RbCuZrTe3 (Cmcm) by HSE06 => calculated VBM–CBM gap 0.19 eV
Ge3Nb2O9Zn (Cm, no. 8) by DD-r²SCANH with spin-orbit coupling => calculated VBM–CBM gap 3.35 eV